binary-encounter-Bethe (BEB) theory on G0W0 levels//ωB97X-D3(BJ) gives gaseous ZrCl3(NHtBu) (name: (tert-butylamido)trichlorozirconium) (remark: not checked against measurements) a total electron-impact ionization cross section at 70 eV of 28.2 Å², a total electron-impact ionization cross section at 100 eV of 27.3 Å², a total electron-impact ionization cross section at 200 eV of 21.4 Å², a total electron-impact ionization cross section at 500 eV of 12.4 Å² and a total electron-impact ionization cross section at 1000 eV of 7.46 Å².
CCSD(T)//ωB97X-D3(BJ) predicts that the gas-phase dissociation PdCpH → PdCp + H (remark: not checked against measurements; a structure keeps a stray imaginary mode) has a bond dissociation energy at 0 K of 2.58 eV.
RPBE gives Ag diffusion along the fcc-Cu (001) Σ5 twist grain boundary (remark: the same calculation in r2SCAN missed its lab check) a migration barrier of the pair of substitutional Ag and a vacancy on Cu sites (along [310]) of 0.40 eV, a migration barrier of the pair of substitutional Ag and a vacancy on Cu sites (along [-130]) of 0.50 eV, a migration barrier of the Ag interstitial or interstitialcy (along [310]) of 0.72 eV and a migration barrier of the Ag interstitial or interstitialcy (along [-130]) of 0.70 eV.
LDA on PBEsol geometries gives random substitution of aluminum by vanadium in NiAl (nickel monoaluminide) (Pm3̄m, cubic) (2.8 per 100 lattice sites, i.e. 6% of the Al sublattice, ferromagnetic initialization) a density of states at the Fermi level of 0.44 states/(eV atom).
RPBE//r²SCAN+rVV10 predicts that the removal of one surface atom as RuI4(g) on I-covered Ru(101̄0) at a coverage of 8.7 I atoms/nm², starting from the clean surface (0.92 nm² slab cell) (remark: not checked against measurements; an upper bound; its electronic state is in doubt; r2SCAN+rVV10's magnetism here may be an artefact) has a removal energy (at the easiest site found, with any ligands taken from the surface) of 3.69 eV.
ωB97M-V/SMD//B3LYP-D4 gives the first intermediate in the aqueous cleavage of the Si-N bond of Si(OSiH3)2(NH2)-NHSiH3 (a cluster model of silicon oxynitride) by H2F3⁻ (3 further explicit waters, etchant at 1 mol/L, associative path; at this point: adduct) a Si-N Wiberg bond order (bond to the leaving group) of 0.76, an intrinsic atomic orbital charge on the central Si of 1.83 e, an intrinsic atomic orbital charge on the leaving N of -1.17 e and a Si-F Wiberg bond order (new bond) of 0.46.
PBEsol on r²SCAN geometries gives vacancy-mediated Fe diffusion in Ti₂CN (I4₁/amd, tetragonal) (alloy with ordered site occupancy, diffusing atom at a Ti lattice site, forming a pair with a missing Ti atom) a magnetic moment of Fe (at the transition state) of 1.26 μB.
HSE06 hybrid DFT gives the V(Al)–Hf(Al) pair in theta-aluminium oxide (minimum-energy configuration at every charge state) (remark: not checked against measurements) a lowest principal value of the elastic dipole (positive if it expands the crystal) (charge -2, Fermi level at the valence band top) of -18.2 eV, a middle principal value of the elastic dipole (positive if it expands the crystal) (charge -2, Fermi level at the valence band top) of 15.3 eV and a highest principal value of the elastic dipole (positive if it expands the crystal) (charge -2, Fermi level at the valence band top) of 20.3 eV.